Computed values

## Ti₂AgLaO₆ (P4/mmm)
PBE results
lattice constant a: 3.894 Å
lattice constant c: 7.908 Å
density: 6.074 g/cm³
mean distance to the nearest neighbour: 2.103 Å

## WMo2 (P-3m1), +1.2% biaxial strain in the (0001) plane
r2SCAN results
calculated band gap: 0.00 eV